Computed values

Ga2Cu2Y (I4/mmm, no. 139) (with the lattice vectors of YZn2Ga2) was studied in DFT-r2SCAN, where its mean density of states in a window of roughly ±0.2 eV centred on EF equals 0.437 states/eV per atom.
Within DFT-PBEsol, MgPt2Ga (I4/mmm) is found to have a mean density of states in a window of roughly ±0.2 eV centred on EF of 0.208 states/eV per atom, a mean Fermi velocity ⟨vF⟩ of 10.95 10⁵ m/s, a G_Hill of 61.28 GPa, a Young's modulus (Voigt–Reuss–Hill average) of 164.3 GPa, a stiffness matrix element C11 of 219.9 GPa and a stiffness matrix element C12 of 169.5 GPa.
Co5As (Cmmm, no. 65) was studied in DFT-PBEsol, where its mean density of states in a window of roughly ±0.2 eV centred on EF equals 1.014 states/eV per atom, its spin polarization around the Fermi energy equals -37.54 % and its maximum spin magnetic moment on a single atom equals 1.453 Bohr magnetons.
CuV3 (Cmmm, no. 65) was studied in MS-B86bl, where its mean density of states in a window of roughly ±0.2 eV centred on EF equals 0.927 states/eV per atom and its mean Fermi velocity ⟨vF⟩ equals 3.259 10⁵ m/s.
Al2Ru3Mo (P4/mmm, no. 123) was studied in SG4, where its mean density of states in a window of roughly ±0.2 eV centred on EF equals 0.654 states/eV per atom, its G_Hill equals 111.6 GPa, its Young's modulus (Voigt–Reuss–Hill average) equals 290.7 GPa, its stiffness matrix element C11 equals 346.7 GPa, its stiffness matrix element C12 equals 170.2 GPa and its stiffness matrix element C13 equals 204.3 GPa.
Within DFT-HSE06, ReMoV2 (F-43m, no. 216) (with the lattice vectors of V2MoCr) is found to have a mean density of states in a window of roughly ±0.2 eV centred on EF of 0.341 states/eV per atom and a mean Fermi velocity ⟨vF⟩ of 7.939 10⁵ m/s.
CdNi4Nd (F-43m, no. 216) was studied in PBEsol+SOC, where its mean density of states in a window of roughly ±0.2 eV centred on EF equals 1.615 states/eV per atom, its maximum spin magnetic moment on a single atom equals 2.812 Bohr magnetons and its maximum absolute site-resolved orbital moment m_orb equals 1.968 Bohr magnetons.
CdNbI4 (C2/m, no. 12) was studied in r²SCAN+rVV10, where its mean density of states in a window of roughly ±0.2 eV centred on EF equals 0.753 states/eV per atom.
ZnSnBi2 (I-42d) (+1.5% uniaxial strain along [001]) was studied in DFT (LDA), where its mean density of states in a window of roughly ±0.2 eV centred on EF equals 0.119 states/eV per atom, its strain energy equals 0.855 meV per atom and its uniaxial normal stress (compression negative) equals 0.574 GPa.
Within DFT-PBEsol, HfTiWSn (P4mm) is found to have a mean density of states in a window of roughly ±0.2 eV centred on EF of 0.541 states/eV per atom, a mean Fermi velocity ⟨vF⟩ of 3.429 10⁵ m/s, a G_Hill of 60.79 GPa, a Young's modulus (Voigt–Reuss–Hill average) of 161.3 GPa, a stiffness matrix element C11 of 214.7 GPa and a stiffness matrix element C12 of 136.5 GPa.
Within HSE06+D3(BJ), TaMoS3Te (P3m1) (-1% biaxial strain in the (0001) plane) is found to have a mean density of states in a window of roughly ±0.2 eV centred on EF of 0.249 states/eV per atom, a spin polarization around the Fermi energy of -83.79 %, a maximum spin magnetic moment on a single atom of 0.388 Bohr magnetons, a strain energy of 2.001 meV per atom and an average in-plane stress (σxx + σyy)/2 (tensile > 0) of -1.261 GPa.
Within DFT (LDA), VCr2 (I4/mmm) is found to have a mean density of states in a window of roughly ±0.2 eV centred on EF of 0.514 states/eV per atom and a mean Fermi velocity ⟨vF⟩ of 5.511 10⁵ m/s.
PtSbTe (Pmn21, no. 31) was studied in DFT-PBEsol, where its mean density of states in a window of roughly ±0.2 eV centred on EF equals 0.519 states/eV per atom, its G_Hill equals 28.84 GPa, its Young's modulus (Voigt–Reuss–Hill average) equals 79.26 GPa, its Drude plasma energy ħω_p averaged over directions equals 4.453 eV, its ρ0λ averaged over transport directions equals 15.71 10⁻¹⁶ Ω m² and its Poisson's ratio νH in the Hill approximation equals 0.374.
La2Ag3Zn (Cm) was studied in DFT (LDA), where its mean density of states in a window of roughly ±0.2 eV centred on EF equals 0.797 states/eV per atom.
Within DFT-PBEsol, AlGa2PtLa (Imm2, no. 44) is found to have a mean density of states in a window of roughly ±0.2 eV centred on EF of 0.480 states/eV per atom, a G_Hill of 44.26 GPa, a Young's modulus (Voigt–Reuss–Hill average) of 115.7 GPa, a Drude plasma energy ħω_p averaged over directions of 4.387 eV, a ρ0λ averaged over transport directions of 14.81 10⁻¹⁶ Ω m² and a Poisson's ratio νH in the Hill approximation of 0.307.
AlZrC (P4/nmm, no. 129) was studied in DFT-r2SCAN, where its mean density of states in a window of roughly ±0.2 eV centred on EF equals 0.311 states/eV per atom, its Drude plasma energy ħω_p averaged over directions equals 6.167 eV, its ħω_p,ab equals 6.562 eV, its ωp ∥ c equals 5.290 eV, its ρ0λ averaged over transport directions equals 11.02 10⁻¹⁶ Ω m² and its basal-plane ρλ equals 9.854 10⁻¹⁶ Ω m².
Within DFT-r2SCAN, Rh2Pd (I4/mmm, no. 139) is found to have a mean density of states in a window of roughly ±0.2 eV centred on EF of 1.726 states/eV per atom, a mean Fermi velocity ⟨vF⟩ of 3.407 10⁵ m/s, a Drude plasma energy ħω_p averaged over directions of 7.302 eV, a ħω_p,ab of 7.439 eV, an ωp ∥ c of 7.020 eV and a ρ0λ averaged over transport directions of 4.031 10⁻¹⁶ Ω m².
YLaGe2 (Amm2, no. 38) was studied in optPBE-vdW, where its mean density of states in a window of roughly ±0.2 eV centred on EF equals 0.716 states/eV per atom and its mean Fermi velocity ⟨vF⟩ equals 3.322 10⁵ m/s.
Within DFT-HSE06, RhTi2 (I4/mmm, no. 139) ((001) in-plane biaxial strain of -1.2%) (remark: doubtful: the average over energy may be far from the value at the Fermi level itself, and can even change the other way) is found to have a mean density of states in a window of roughly ±0.2 eV centred on EF of 0.332 states/eV per atom.
Within DFT-PBEsol, Ag5Ni (Cmmm, no. 65) is found to have a mean density of states in a window of roughly ±0.2 eV centred on EF of 0.389 states/eV per atom, a G_Hill of 39.38 GPa, a Young's modulus (Voigt–Reuss–Hill average) of 107.4 GPa, a Poisson's ratio νH in the Hill approximation of 0.364, a longitudinal wave velocity of the polycrystalline aggregate of 4.163 km s⁻¹ and a transverse elastic wave velocity in the polycrystal of 1.925 km s⁻¹.
Within BEEF-vdW, MgCa (Pm-3m, no. 221) (with the lattice vectors of CaZn) is found to have a mean density of states in a window of roughly ±0.2 eV centred on EF of 0.836 states/eV per atom, a mean Fermi velocity ⟨vF⟩ of 5.361 10⁵ m/s, a Drude plasma energy ħω_p averaged over directions of 5.578 eV and a ρ0λ averaged over transport directions of 10.24 10⁻¹⁶ Ω m².
BaAuAgSnGe (C2) was studied in optB86b-vdW, where its mean density of states in a window of roughly ±0.2 eV centred on EF equals 0.363 states/eV per atom.
VHfGe2 (Imm2, no. 44) was studied in WC, where its mean density of states in a window of roughly ±0.2 eV centred on EF equals 0.897 states/eV per atom and its mean Fermi velocity ⟨vF⟩ equals 2.283 10⁵ m/s.
Ti3La (Cmmm, no. 65) was studied in DFT-PBEsol, where its mean density of states in a window of roughly ±0.2 eV centred on EF equals 1.358 states/eV per atom, its G_Hill equals 34.16 GPa, its Young's modulus (Voigt–Reuss–Hill average) equals 89.42 GPa, its Drude plasma energy ħω_p averaged over directions equals 4.110 eV, its ρ0λ averaged over transport directions equals 9.201 10⁻¹⁶ Ω m² and its Poisson's ratio νH in the Hill approximation equals 0.309.
Within DFT-r2SCAN, Al2CuPtAg2 (C2, no. 5) (with the lattice vectors of Ir2PtCuAl2) is found to have a mean density of states in a window of roughly ±0.2 eV centred on EF of 0.242 states/eV per atom, a Drude plasma energy ħω_p averaged over directions of 5.418 eV and a ρ0λ averaged over transport directions of 14.09 10⁻¹⁶ Ω m².
Within rMS-RPBEl, CuSr2O3 (Immm, no. 71) is found to have a mean density of states in a window of roughly ±0.2 eV centred on EF of 0.118 states/eV per atom.
GaZn2La3 (P4/mmm, no. 123) ((100) in-plane biaxial strain of -0.75%) was studied in AM05, where its mean density of states in a window of roughly ±0.2 eV centred on EF equals 1.101 states/eV per atom.
Within DFT-PBEsol, GaMnGe (P4/nmm, no. 129) (-0.8% uniaxial strain parallel to [100]) is found to have a mean density of states in a window of roughly ±0.2 eV centred on EF of 0.631 states/eV per atom, a spin polarization around the Fermi energy of -54.41 %, a maximum spin magnetic moment on a single atom of 1.772 Bohr magnetons, a strain energy of 0.131 meV per atom and a uniaxial normal stress (compression negative) of -0.631 GPa. Experiment gives unstrained GaMnGe (Cu2Sb type, P4/nmm) an ordered moment of 1.66 μB (for Mn, M(I) site).
hcp Cd (P63/mmc) was studied in DFT-r2SCAN, where its mean density of states in a window of roughly ±0.2 eV centred on EF equals 0.259 states/eV per atom, its Drude plasma energy ħω_p averaged over directions equals 7.857 eV, its ħω_p,ab equals 7.676 eV, its ωp ∥ c equals 8.208 eV, its ρ0λ averaged over transport directions equals 12.65 10⁻¹⁶ Ω m² and its basal-plane ρλ equals 12.83 10⁻¹⁶ Ω m².
Within DFT (LDA), AlNiMoW (F-43m, no. 216) is found to have a mean density of states in a window of roughly ±0.2 eV centred on EF of 0.830 states/eV per atom and a mean Fermi velocity ⟨vF⟩ of 3.118 10⁵ m/s.
Cu2Ir (P-62m, no. 189) was studied in DFT-HSE06, where its mean density of states in a window of roughly ±0.2 eV centred on EF equals 0.287 states/eV per atom.
Within DFT-r2SCAN, Pd2CuSn (I4/mmm) (-4.5% biaxial strain in the (010) plane) is found to have a mean density of states in a window of roughly ±0.2 eV centred on EF of 0.311 states/eV per atom, a mean Fermi velocity ⟨vF⟩ of 9.887 10⁵ m/s, a strain energy of 20.96 meV per atom and an average in-plane stress (σxx + σyy)/2 (tensile > 0) of -5.093 GPa.